According to revPBE, a 2D form of WMo2S6 has an E_vac − E_VBM of 5.75 eV.
According to PW91, a 2D form of MoW3S2Se6 (in-plane ε_xx = ε_yy = -1.5%) (remark: doubtful) has an E_vac − E_VBM of 5.12 eV.
According to HSEsol, a 2D form of PbBr2 has an E_vac − E_VBM of 7.77 eV.
According to HSE06@PBE, a 2D form of Zr3Cl4F2 (in-plane uniaxial ε = +1.5%, ⊥ shortest lattice translation, other dimensions kept constant) has an E_vac − E_VBM of 4.15 eV.